First-principles data

With HSEsol+SOC, we obtain for Cd3MgO (Pm-3m) an electronic density of states near the Fermi level (within about 0.2 eV) of 0.333 states/eV per atom, a shear modulus (VRH average) of 7.65 GPa, an E_Hill of 22.14 GPa, an elastic stiffness constant C11 of 71.76 GPa, an elastic stiffness constant C12 of 67.65 GPa and an elastic stiffness constant C44 of 16.90 GPa.
With GAM, we obtain for BaCuPb2 (Cmcm) an electronic density of states near the Fermi level (within about 0.2 eV) of 0.591 states/eV per atom.